DFT results

With HSE06 hybrid DFT, we obtain for substitutional Li in hexagonal-diamond Ge (Li doping level: 1.39%) a theoretical E_LUMO − E_HOMO of 0.000 eV. With MN15, we obtain for Zn8S5Se3 (space group #160) a theoretical max. energy gap near EF of 3.959 eV and a theoretical E_LUMO − E_HOMO of 3.959 eV. Calculations on beta-Ga2Se3 (space group Cc) with HSE06 hybrid DFT yield a mean interatomic distance between selenium and its 2 nearest neighbouring atoms of 2.419 Å. With SevenNet-l3i5+D3(BJ) (machine-learned potential), we obtain for S substituting for N (next to 2 Ge) in Y2ZnGeN4 (space group Pm) (1 in 16) a substitution energy E_sub of -2.35 eV.